a-GaZnO (Ga:Zn = 5:1), Ga atom (bonded to 4 O; 3.58 Å from the defect) at interstitial H (charge -1; as a hydroxyl; nearest metals Ga at 2.3 Å, Ga at 2.5 Å, Ga at 2.6 Å, Zn at 2.7 Å and Ga at 2.9 Å) by LAK on r²SCAN geometries (remark: such values missed their lab check; a learned potential made the glass; metals trap two of the electrons; the sign means little, as η is near 1) -> ⁷¹Ga C_Q -18.0 MHz
a-GaZnO (Ga:Zn = 1:1), Ga atom (with a share of the trapped electrons; neighbours O at 1.86, 1.91 and 1.91 Å; nearest metal Zn at 2.57 Å; 1.55 Å from the defect) at an O vacancy (charge 0; the missing O was bonded to 1 Ga and 2 Zn; nearest metals Ga at 1.5 Å, Zn at 1.6 Å, Zn at 1.7 Å, Zn at 3.5 Å and Zn at 3.6 Å) by DFT-r2SCAN (remark: such values missed their lab check; a learned potential made the glass) -> ⁷¹Ga C_Q -21.4 MHz, quadrupole asymmetry parameter η 0.49
amorphous Ga-Zn oxide (Ga:Zn = 2:1), Ga atom (with a share of the trapped electrons; neighbours O at 1.90, 1.92 and 1.93 Å; nearest metal Ga at 2.42 Å; 1.61 Å from the defect) at an O vacancy with one H 3.6 Å away (charge -1; as H on metal; the missing O was bonded to 2 Ga and 1 Zn; the metals nearest to the vacant site are Ga at 1.5 Å, Ga at 1.6 Å, Zn at 2.1 Å, Ga at 3.2 Å and Ga at 3.2 Å) by HSE06 on r²SCAN geometries (remark: such values missed their lab check; a learned potential made the glass; metals trap two of the electrons; includes a lasting rearrangement of the glass) -> ⁷¹Ga C_Q -25.0 MHz, quadrupole asymmetry parameter η 0.50
a-In–Ga–Zn–O with cation ratio In:Ga:Zn = 1:4:1, Ga atom (bonded to 4 O; 2.76 Å from the defect) at an O vacancy holding two H (charge +2; as one H on metal and a hydroxyl; the missing O was bonded to 3 Ga; nearest metals Ga at 1.5 Å, Zn at 2.9 Å, Ga at 3.0 Å, Ga at 3.0 Å and Ga at 3.0 Å) by DFT-r2SCAN (remark: such values missed their lab check; a learned potential made the glass; includes a lasting rearrangement of the glass) -> ⁷¹Ga C_Q 26.3 MHz, quadrupole asymmetry parameter η 0.29
amorphous Ga2O3, Ga atom (bonded to 5 O; 2.84 Å from the defect) at interstitial H (charge -1; as a hydroxyl; nearest metals Ga at 2.5 Å, Ga at 2.5 Å, Ga at 2.8 Å, Ga at 2.9 Å and Ga at 3.1 Å) by LAK on r²SCAN geometries (remark: such values missed their lab check; a learned potential made the glass; metals trap two of the electrons) -> ⁷¹Ga C_Q -18.4 MHz
amorphous In-Ga oxide (In:Ga = 1:5), Ga atom (bonded to 5 O at 1.89 to 2.01 Å), defect-free, quenched sample 3 by DFT-r2SCAN (remark: such values missed their lab check; a learned potential made the glass) -> ⁷¹Ga C_Q 17.4 MHz, quadrupole asymmetry parameter η 0.56
amorphous In-Ga oxide (In:Ga = 1:2), Ga atom (bonded to 4 O; 2.59 Å from the defect) at interstitial H (charge -1; as a hydroxyl; nearest metals In at 2.5 Å, In at 2.5 Å, Ga at 2.5 Å, Ga at 2.6 Å and In at 2.6 Å) by DFT-r2SCAN (remark: such values missed their lab check; a learned potential made the glass; metals trap two of the electrons, and in HSE06 such forms are almost never as stable as charge +1; the sign means little, as η is near 1) -> ⁷¹Ga C_Q -26.3 MHz, quadrupole asymmetry parameter η 0.99
a-In–Ga–Zn–O with cation ratio In:Ga:Zn = 1:2:1, Ga atom (bonded to 4 O and 1 H; to 4 O without the defect; 2.06 Å from the defect) at an O vacancy with two H 2.2 and 4.7 Å away (charge +2; as one H on metal and a hydroxyl; the missing O was bonded to 2 In, 1 Ga and 1 Zn; the metals nearest to the vacant site are Zn at 2.0 Å, Ga at 2.1 Å, In at 2.5 Å, In at 2.9 Å and Ga at 3.2 Å) by DFT-r2SCAN (remark: such values missed their lab check; a learned potential made the glass) -> ⁷¹Ga C_Q -14.1 MHz, quadrupole asymmetry parameter η 0.67